DFT results

CoB4O7 (Cmcm), (110) surface, ending in BO over 3 O by r2SCAN+U => calculated E_g,surf 3.18 eV
Ca2HfS4 (Cmmm), (110) surface, ending in half a plane of Ca over S by DFT-r2SCAN => calculated E_g,surf 2.08 eV
ZnTa2N4 (Fd-3m), (110) surface, ending in half a plane of N over half a plane of Ta, half a plane of N and ZnTaN2 by DFT-r2SCAN => calculated E_g,surf 0.40 eV
CoSO4 (Pnma), (100) surface, ending in O over S and 3 O by r2SCAN+U => calculated E_g,surf 3.12 eV
monoclinic Ba2LaTaO6 (P2_1/c), (010)-oriented surface, outermost layer O, subsurface O and Ba2LaTaO2 by DFT-r2SCAN => calculated E_g,surf 3.93 eV
tetragonal BaDy2PdO5 (P4/mbm), (101)-oriented surface, outermost layer Dy, subsurface 2 O by DFT-r2SCAN (remark: 4f levels left out) => calculated E_g,surf 1.11 eV
trigonal Sr2CaBi2 (P-3m1), (10-10)-oriented surface, outermost layer a half layer of Ca, subsurface SrBi by r2SCAN+rVV10 => calculated E_g,surf 0.31 eV
monoclinic CrPSe3S (C2/m), (001)-oriented surface, outermost layer 2 Se, subsurface Se by r2SCAN+rVV10 => calculated E_g,surf 0.64 eV